Computed values

When an O atom (bonded to 4 Hf at 2.16 to 2.30 Å; 4.6 Å into the monoclinic HfO2(001) from the electrode's outer plane) in a stack of TaN(001)/monoclinic HfO₂(001)/TaN(001) is calculated with r2SCAN ΔSCF (remark: atoms' shifts narrowly missed their lab check; one small model of the interface; the stack has a lower, rebuilt form; the shift's zero is unsure by a few tenths of an eV), the core-level O 1s binding-energy shift (relative to the mean line 3 to 5.5 Å from the metal in the monoclinic HfO2(001)) is -0.05 eV.
We ran LAK ΔSCF on r2SCAN geometries on an O atom (neighbours In at 2.15 Å (which has 5 O), In at 2.17 Å (4 O), In at 2.24 Å (5 O), In at 2.43 Å (7 O); 2.84 Å from the defect) at an O vacancy holding two H (charge 0; as two H on metals; the missing O was bonded to 3 In; nearest metals In at 2.0 Å, In at 2.2 Å, In at 2.5 Å, Zn at 2.6 Å and In at 3.6 Å) in amorphous 3:1:1 indium-gallium-zinc oxide (remark: not checked against measurements; a learned potential made the glass) and found that its core-level O 1s binding-energy shift (relative to its element's mean in the defect-free film) is 0.11 eV.
When an O atom (bonded to 1 Ti at 1.82 Å and 1 Hf at 1.95 Å with an angle of 119°; 1.9 Å into the monoclinic HfO2(010) from the electrode's outer plane) in a stack of m-phase HfO₂(010) film between TiN(001) contacts with 3.7 added oxygen atoms per square nanometer is calculated with LAK ΔSCF on r2SCAN geometries (remark: atoms' shifts narrowly missed their lab check; one small model of the interface; the shift's zero is unsure by a few tenths of an eV), the core-level O 1s binding-energy shift (relative to the mean line 3 to 5.5 Å from the metal in the monoclinic HfO2(010)) is -0.89 eV.
When an O atom (in MoO2; bonded to Mo) of the adsorbed product of the step MoO2Cl* → MoO2* + Cl* (earlier: MoO2Cl2 dissociates at its bond to Cl) on clean Ru(0001) surface (coverage 0.99 per nm²) is calculated with RPBE ΔSCF on r2SCAN+rVV10 geometries (remark: not checked against measurements; the product may have lower forms), the core-level O 1s binding-energy shift (relative to O bonded to Mo in gaseous MoO2Cl2, after adding the adsorbate-free surface's work function) is -4.40 eV.
We ran r2SCAN ΔSCF on an O atom (of a hydroxyl; neighbours In at 2.23 Å (which has 6 O), In at 2.28 Å (6 O), In at 2.29 Å (6 O); H at 0.986 Å; 0.99 Å from the defect) at interstitial H (charge +1; as a hydroxyl; nearest metals In at 2.9 Å, In at 2.9 Å, In at 2.9 Å, In at 3.1 Å and In at 3.1 Å) in amorphous In2O3 (remark: a learned potential made the glass; without the cell's charged background, about 0.2 eV higher per unit of positive charge) and found that its core-level O 1s binding-energy shift (relative to its element's mean in the defect-free film) is 1.87 eV.
When an O atom (neighbours Ga at 1.95 Å (which has 5 O), Ga at 2.05 Å (5 O), In at 2.19 Å (5 O), In at 2.29 Å (6 O)) in amorphous In-Ga-Zn oxide (In:Ga:Zn = 2:2:1) (defect-free, quenched sample 7) is calculated with HSE06 ΔSCF on r2SCAN geometries (remark: not checked against measurements; a learned potential made the glass), the core-level O 1s binding-energy shift (relative to its element's mean in the defect-free film) is -0.15 eV.
We ran r2SCAN ΔSCF on an O atom (neighbours Ga at 1.98 Å (which has 4 O), In at 2.12 Å (5 O), Zn at 2.15 Å (5 O), In at 2.19 Å (6 O); 3.67 Å from the defect) at interstitial H (charge -1; as H on metal; nearest metals Ga at 1.8 Å, In at 2.0 Å, Zn at 2.5 Å, In at 3.1 Å and Ga at 3.2 Å) in amorphous In-Ga-Zn oxide (In:Ga:Zn = 2:1:1) (remark: not checked against measurements; a learned potential made the glass; usually not the lowest form at this charge; without the cell's charged background, about 0.2 eV higher per unit of positive charge) and found that its core-level O 1s binding-energy shift (relative to its element's mean in the defect-free film) is 0.00 eV.
When an O atom (bonded to 2 Si at 1.64 to 1.66 Å and 1 In at 2.43 Å; 5.4 Å from the defect's centre; 3.0 Å into the amorphous SiO2 from the interface) at an O vacancy (charge 0; 1.3 Å into the amorphous InGaZnO4 from the interface) in a stack of all-amorphous SiO₂-on-InGaZnO₄ stack is calculated with PBEsol ΔSCF on HSE06 geometries (remark: atoms' shifts narrowly missed their lab check; one small model of the interface; includes a wider rearrangement of the stack), the core-level O 1s binding-energy shift (relative to the same atom without the defect) is 0.84 eV, the initial-state part of the O 1s shift (relative to the same atom without the defect) is 1.17 eV and the final-state (screening) part of the O 1s shift (relative to the same atom without the defect) is -0.33 eV.